* trigonal K₂GeF₆, +2.4% (0001) biaxial strain: PBEsol ε(0) 9